Calculated properties

| formula | space group | theory | N(EF) [per eV per atom] |
|---|---|---|---|
| Mn3CoRu2As3 | Amm2 | r2SCAN meta-GGA | 0.38 |